Al₂GaInSb₄ (No. 25), under an applied pressure of 1 GPa; GGA-PBEsol; distance from antimony to the furthest atom in its first coordination sphere 2.792 Å; (V − V0)/V0 -1.875 %
PbSnCs₂Cl₃Br₃ (No. 6), under an applied pressure of 1.5 GPa; PBE+D3(BJ); harmonic mean of the directional hole effective masses 0.167 m0
W2MoSe6, sheet; GGA-PBEsol; ionization energy 5.21 eV
Pb₂TlCsF₆ (No. 146), biaxially strained by +1% in the (0001) plane, cell otherwise fixed; GGA-PBE; calculated bandgap energy 3.53 eV